{"formula": "CoNi2Al3", "sg": "#123", "xc": "r2SCAN", "average volume per atom [Å3/atom]": 12}
{"formula": "BaAu2Ge2", "sg": "#139", "xc": "r2SCAN", "c-axis resistivity–mean free path product [10⁻¹⁶ Ω m²]": 13.75}
{"formula": "Nb5Cr", "sg": "#65", "xc": "PET-OMat-S (machine-learned potential)", "Debye temperature derived from elastic moduli [K]": 221.6}
{"formula": "ZrSn2S3Se3", "sg": "#156", "xc": "r²SCAN+D3(BJ)", "harmonic mean of the directional hole effective masses [m₀]": 0.572}
{"formula": "antimony nitride", "sg": "#12", "xc": "HSE06+D3(BJ)", "calculated bandgap energy [eV]": 1.7}
{"formula": "La2Zr2O5Te2", "sg": "#139", "xc": "LDA", "remark": "doubtful: it includes the strain energy of another functional's geometry", "E_form [eV per atom]": -3.1}
{"formula": "silicon tetrachloride", "sg": "#121", "case": "on the lattice of SiBr4", "xc": "rVV10", "remark": "without LO-TO splitting", "highest-frequency Γ mode without LO–TO splitting [cm^-1]": 554}
{"formula": "LaZr2Ir2", "sg": "#139", "case": "at 3 GPa", "xc": "LDA", "D(E) averaged from about 0.2 eV below to about 0.2 eV above EF [states/eV per atom]": 0.734}